DFT results

Compound	Symmetry	System	Functional	Remark	Result
Sr2Bi2O2Se3	C2/m	-	HSE	-	unit-cell edge length a 13.59 Å; b lattice parameter 4.094 Å; c-axis length 9.610 Å; theoretical density 6.417 g/cm^3; average nearest-neighbour interatomic distance 2.442 Å; lattice angle β of the conventional cell 123.4 deg
orthorhombic TiSi3C4	Pmm2, no. 25	-	r²SCAN	-	wavenumber of the lowest-lying optical phonon at the Brillouin zone centre (negative if imaginary) 204.2 cm^-1; mean high-frequency relative permittivity 9.167; long-wavelength index of refraction (isotropic average) 3.028
trigonal Ti2Sn2PtS10	P-3m1, no. 164	with the lattice vectors of Zr2Sn2PtS10	HSE	-	computed minimum direct band gap 1.071 eV
orthorhombic BaPb3Se4	Cmmm, no. 65	-	BEEF-vdW	without LO-TO splitting	highest-frequency Γ mode without LO–TO splitting 145 cm^-1
BaSr3Mg2Sb3As	Cm	-	GGA-PBEsol	-	average electron effective mass 0.33 m_0
PtN2O2	R-3m	at 2 GPa	rVV10	-	wavenumber of the lowest-lying optical phonon at the Brillouin zone centre (negative if imaginary) 83.08 cm^-1
AlZr2Sn	I4/mmm	-	MACE-MPA-0 (machine-learned potential)	-	E_form -0.43 eV atom⁻¹
hexagonal Ti4N2PAs	P-6m2, no. 187	-	GGA-PBEsol	-	theoretical density 5.551 g/cm^3; average nearest-neighbour interatomic distance 2.216 Å; unit-cell edge length a 3.134 Å; c-axis length 11.44 Å; mean Ti-site bond distance (CN = 3) 2.115 Å
monoclinic magnesium orthostannate	C2/m, no. 12	-	HSE	-	cell volume per atom 12.6 Å^3/atom
trigonal SrLa	P-3m1, no. 164	-	GGA-PBEsol	-	E_form 0.10 eV atom⁻¹
monoclinic Sc2AlGaN4	C2/m, no. 12	+2.4% biaxial strain parallel to (001)	r²SCAN	-	distance from nitrogen to the furthest atom in its first coordination sphere 2.264 Å; out-of-plane strain normal to (001) -1.875 %
orthorhombic Sn2Pb2CGe3	Pmm2, no. 25	-	r²SCAN	-	cell volume per atom 26.7 Å^3/atom
NbTaMo4	Cmmm	-	r2SCAN+SOC	-	cell volume per atom 16.3 Å^3/atom
tetragonal ordered Cd0.25Zn0.75S	P-4m2, no. 115	-	r²SCAN	-	E_form -0.94 eV atom⁻¹
tetragonal V7W	I4/mmm, no. 139	-	r²SCAN	-	theoretical density 8.257 g/cm^3; average nearest-neighbour interatomic distance 2.584 Å; unit-cell edge length a 4.254 Å; c-axis length 12.01 Å; mean W-site bond distance (CN = 8) 2.613 Å
tetragonal V2S	P4/nmm, no. 129	-	HSE06+D3(BJ)	-	cell volume per atom 12.6 Å^3/atom